First-principles data

| compound | space group | case | method | result |
|---|---|---|---|---|
| tetragonal Ga2GeTe | I-42d | gap: G0W0, wavelength: 248, thickness: 500 | r2SCAN+rVV10 with independent particles and G0W0's gap, at long wavelengths | long-wave refractive index by independent particles 3.51; long-wave birefringence by independent particles 0.023 |
| tetragonal LaOsSi3 | I4mm | - | DFT (r2SCAN) | ratio of the second-greatest to the greatest of the three principal plasma energies 0.74; share of sunlight that a flat surface absorbs 45 %; transmittance of daylight through a film 200 nm thick 0.00 %; plasmonic quality −ε1/ε2 at 555 nm 0.02; reflectance at 555 nm 55 %; contrast of the reflectance between polarisations at 555 nm 12 points |
| rhombohedral PaSc3Ru3 | R3m | - | DFT (r2SCAN) | calculated band gap 0.00 eV |
| Zr4CuP | P4/mcc | (102) surface | DFT (r2SCAN) | surface energy 1.92 J/m² |